Computed values

With r²SCAN+rVV10, we obtain for CsGaSe3 [P21/c] an effective mass of electrons of 1.00 m_0.